LAK on r2SCAN geometries run on amorphous ternary oxide containing indium and zinc in a mole ratio of 2 to 1, O atom (bonded to 4 In at 2.09 to 2.17 Å), sample 2, generated by quenching, no defect introduced (remark: such values missed their lab check; a learned potential made the glass) finished: C_Q(¹⁷O) = 0.73 MHz
ωB97X-D3(BJ) run on gaseous Nb(SiH3)F4 finished: permanent dipole moment = 0.59 D
LAK on r2SCAN geometries run on amorphous ternary oxide containing indium and gallium in a mole ratio of 2 to 1, Ga atom (bonded to 6 O; 3.69 Å from the defect) at interstitial H (charge +1; as a hydroxyl; nearest metals Ga at 2.5 Å, Ga at 2.6 Å, Ga at 2.6 Å, In at 2.8 Å and In at 2.9 Å) (remark: such values missed their lab check; a learned potential made the glass) finished: ⁷¹Ga quadrupolar coupling constant C_Q = 24.2 MHz
harmonic transition-state theory on rev-vdW-DF2 run on the reaction Ru(EtCp)2* → Ru(cyclo[C(CHCH3)CHCHCHCH])(EtCp)* + H* on Ru(0001) (remark: this method missed its lab check on barriers) finished: base-10 logarithm of the forward reaction rate constant in s⁻¹ at 200 °C = 10.0, base-10 logarithm of the forward reaction rate constant in s⁻¹ at 300 °C = 10.5, base-10 logarithm of the forward reaction rate constant in s⁻¹ at 400 °C = 10.9, log10 of the site-normalized backward rate constant in s⁻¹ at unit coverages, 300 °C = -7.9, log10 of the fraction of gas-phase collisions with the surface that lead to reaction at 300 °C = 0.0
a collision-limit estimate on CCSD(T)//PBE0-D3(BJ) run on gas-phase reaction Sn(NH2)4 → Sn(NH2)3 + NH2 (remark: not checked against measurements) finished: log10 of the upper-bound first-order rate constant (s⁻¹) in the high-pressure limit at 200 °C = -15.4, log10 of the upper-bound first-order rate constant (s⁻¹) in the high-pressure limit at 300 °C = -9.5, log10 of the upper-bound first-order rate constant (s⁻¹) in the high-pressure limit at 400 °C = -5.3
transition-state theory on HSE06-D3(BJ)//r2SCAN+rVV10 run on amorphous HfO2 with 6.7 OH per nm², reaction O-H* + MoO2Cl2 → O-MoO2Cl* + HCl, 1.19 nm² cell, gas at 10 Pa (remark: not checked against measurements; one patch of a glass that a learned potential made; with estimated vibrations) finished: k_B T² d ln k_des/dT for the gaseous product at 250 °C = 0.30 eV, decadic logarithm of the rate constant for release of the gaseous product from the surface in s⁻¹ at 250 °C = 12.8
r²SCAN run on amorphous In-Ga-Zn-O (In:Ga:Zn = 10:1:1), O atom (bonded to 3 In; 2.96 Å from the defect) at an O vacancy (charge +2; the missing O was bonded to 3 In; nearest metals In at 2.3 Å, In at 2.3 Å, In at 2.5 Å, In at 3.1 Å and In at 3.2 Å) (remark: such values missed their lab check; a learned potential made the glass) finished: C_Q(¹⁷O) = 4.42 MHz, EFG tensor asymmetry = 0.71
DFT-LDA run on tetragonal P42/nmc ZrO2 with Al substituting 6.25% of the cation sites and charge-compensating vacancies on 1.56% of the O sites, polar-phase (001) in-plane lattice, ε_∥ = +1%, this phase in its lowest-energy epitaxial orientation, single quasirandom Zr30Al2O63 supercell (remark: the same calculation in r2SCAN+rVV10 missed its lab check; the tetragonal cell is distorted, and is tetragonal only on average; functionals disagree widely) finished: direction-averaged clamped-strain static permittivity = 33.0, static permittivity normal to the film at fixed strain, with its fourfold axis in the film's plane = 38.8, minimum principal static dielectric constant (clamped, constant strain) = 20.1, intermediate principal component of the static permittivity tensor (clamped) = 36.7, maximum principal value of the clamped static dielectric tensor (constant strain) = 42.2